Computed values

Sr4SSe3 (space group P2/c), (1 1 0) facet, 11.0 Å slab
functional: HSE06
electron affinity: 1.8 eV

Hf2NiAsP (space group P63/mmc), (10-10) surface, 13.0 Å film
functional: r2SCAN+rVV10
remark: doubtful: it includes the strain energy of another functional's geometry
surface energy: 2.2 J/m²

Zn3Au2PdZr3 (space group P-62m), neutral V_Zr center, relative to the pure elements, supercell of 27 atoms
functional: PET-OMAD-S (machine-learned potential)
formation energy: 2.6 eV

Hf2PtAu (space group P21/m), (010) surface, 8.7 Å film
functional: r2SCAN
density of states within about 0.2 eV of the Fermi level: 0.757 states/eV per atom